Formula, Symmetry, Case, Theory, Remark, Result
Pt₂BaB₂C, I4/mmm, -, r²SCAN+rVV10, -, mean density of states in a window of roughly ±0.2 eV centred on EF 0.146 states/eV per atom
ZrHf₂S₃Se₃, P3m1, under 2 GPa pressure, r²SCAN+D3(BJ), without LO-TO splitting, highest-frequency Γ mode without LO–TO splitting 338 1/cm
BiScO₃, Cc, +3% isotropic strain within the (100) plane, r2SCAN meta-GGA, -, static dielectric constant 34.0
In₅CuS₄Se₄, P-42m, -, r2SCAN meta-GGA, doubtful, direction-averaged hole mass mh (harmonic mean) 1.478 m0